r2SCAN with half a core hole run on reduced-density amorphous InGaZnO₄ (ρ = 5.53 g cm⁻³), O atom (neighbours Ga at 1.80 Å (which has 4 O), Zn at 2.06 Å (4 O), In at 2.17 Å (6 O)), pristine structure from quench run 1, 1 eV line broadening, absolute energy scale set by the measured peak of ZnO (remark: such values missed their lab check; a learned potential made the glass) finished: O K-edge absorption onset at a cross section of 0.25 Mb = 531.67 eV, center of gravity of the O K-edge absorption from 528 to 548 eV = 538.51 eV, position of the 1st of 3 absorption peaks at the O K edge = 534.7 eV, O K-edge absorption peak energy (2nd of 3 peaks) = 538.5 eV, energy of the 3rd of 3 peaks in the O K-edge XAS spectrum = 544.9 eV